DFT results

LiNiVO4 [P4122] by r2SCAN+rVV10 -> formation energy -2.24 eV/atom
SrFe<sub>7</sub>Sc<sub>15</sub>InS<sub>32</sub> [R3m, No. 160] by r2SCAN -> largest atomic moment 3.35 μB, magnetisation 0.04 T, lead of parallel spins over the best other order -14 meV per magnetic atom
W<sub>3</sub>Te<sub>2</sub>Se<sub>4</sub> [Cm, No. 8] by G0W0 from r2SCAN, before the exciton -> calculated band gap by G0W0, before the exciton 1.44 eV
Y<sub>5</sub>Pt<sub>3</sub> [P6<sub>3</sub>/mcm, No. 193] by r2SCAN -> density 8.94 g/cm³, energy above competing phases 41 meV/atom, cohesive energy 5.75 eV/atom, states at Fermi level 0.90 per eV per atom
PtCu<sub>3</sub> (111) surface [Pm-3m, No. 221] by r2SCAN (remark: on (111), nearest to Pt) -> barrier to splitting adsorbed H2S in r2SCAN 0.27 eV, transition-state energy for splitting H2S in r2SCAN -0.34 eV
CrTe<sub>7</sub>O<sub>16</sub> (001) surface [P1, No. 1] by r2SCAN (remark: may be polar) -> surface energy 0.59 J/m2
NaBa<sub>2</sub>Y<sub>3</sub>Ag<sub>3</sub>Te<sub>9</sub> (011) surface [Cmcm, No. 63] by PBEsol -> work function 5.12 eV
BaLa2O4 [P1] by HSEsol -> magnetic moment 0.00 μB/atom
HgBe2Te3 [Cmc21] by r2SCAN+rVV10 -> bulk modulus 54 GPa
NaZr<sub>3</sub>Nb<sub>6</sub>N<sub>6</sub>S<sub>6</sub> [P-31m, No. 162] by PBEsol -> volume 15.3 Å³/atom
MnTaN<sub>2</sub> [Cmcm, No. 63] by r2SCAN -> bulk modulus 223 GPa
GeSi<sub>3</sub>O<sub>7</sub> [P3<sub>2</sub>, No. 145] by HSE06 -> calculated band gap 2.63 eV
Sr<sub>4</sub>CuSbTe<sub>3</sub> [P6<sub>3</sub>/mmc, No. 194] by an optimally tuned hybrid with spin-orbit coupling -> calculated band gap 1.30 eV
Zr<sub>5</sub>Pd<sub>6</sub>Sn<sub>9</sub> [P222<sub>1</sub>, No. 17] by r2SCAN -> formation energy -0.67 eV/atom
NaZn<sub>5</sub>S<sub>5</sub>I [Pca2<sub>1</sub>, No. 29] by r2SCANh -> magnetic moment 0.00 μB/atom
Pa<sub>2</sub>GeO<sub>6</sub> (001) surface [P2<sub>1</sub>/m, No. 11] by r2SCAN+rVV10 -> surface energy 0.36 J/m2
PtAlSi [Cmce] by r2SCAN -> volume 15.8 Å³/atom
Sr<sub>3</sub>Al<sub>2</sub>Ge<sub>3</sub>O<sub>12</sub> [Ia-3d, No. 230], magnesium in an interstitial position by the study of a defect (r2SCAN, against HSE06's band edges) -> defect's formation energy in mid-gap, under the growth that favours it 2.93 eV, interstitial's formation energy in mid-gap, from its element -0.38 eV
CoIr<sub>3</sub>Ga<sub>4</sub> [Im-3m, No. 229] by r2SCAN -> mean surface energy of the equilibrium shape 1.29 J/m², flatness of the equilibrium shape 1, elongation of the equilibrium shape 1, sphericity of the equilibrium shape 0.91, formation energy of a 5 nm particle -0.225 eV per atom
Zr<sub>3</sub>Ta<sub>2</sub>Zn<sub>3</sub>C [P6<sub>3</sub>/mcm, No. 193] by PBEsol -> formation energy -0.33 eV/atom
K3LaF6 [Ia-3], (111) surface by r2SCAN+rVV10 -> ionization potential 7.49 eV
ordered TiGe<sub>1.5</sub>Si<sub>0.5</sub> [C2, No. 5] by r2SCAN -> density 6.16 g/cm³, energy above competing phases 78 meV/atom, cohesive energy 4.68 eV/atom, states at Fermi level 0.34 per eV per atom
Na<sub>2</sub>BiSbO<sub>6</sub> (100) surface [P2<sub>1</sub>/c, No. 14] by r2SCAN -> surface energy 1.17 J/m2
MoSeS [Cm, No. 8] by r2SCAN -> formation energy -0.87 eV/atom
HgZnGa<sub>3</sub>As<sub>3</sub>Se<sub>2</sub> [Cc, No. 9] by r2SCAN -> magnetic moment 0.00 μB/atom
Pt3AlGeSi [P21/c], (100) surface, slab: large by the study of adsorption in BEEF-vdW (on RPBE's structures) -> spread of the adsorption energy of H over BEEF-vdW's ensemble 0.14 eV, spread of the adsorption energy of CO over BEEF-vdW's ensemble 0.16 eV, spread of the adsorption energy of H less that of CO over BEEF-vdW's ensemble 0.12 eV
NaLi<sub>10</sub>Ca<sub>4</sub>NbSi<sub>4</sub>S<sub>20</sub> [I222, No. 23] by HSE06 -> calculated band gap 2.56 eV
Fe2Mo3O12 [R-3] by r2SCAN+U -> density 3.38 g/cm³, energy above competing phases -11 meV/atom
NbCu2Au15In2 [C2/m], (123) surface by r2SCAN -> work function 4.95 eV
Ni<sub>4</sub>AlCrTi<sub>9</sub>O<sub>25</sub> [P2<sub>1</sub>, No. 4] by r2SCAN+U (remark: the magnetic order is undecided) -> magnetic moment 0.00 μB/atom
Cu<sub>2</sub>GeSe<sub>2</sub>S (010) surface [Imm2, No. 44] by r2SCAN -> work function 4.95 eV
CdAl<sub>4</sub>P<sub>4</sub>Se [R3m, No. 160] by r2SCAN -> electronic permittivity by r2SCAN 7.21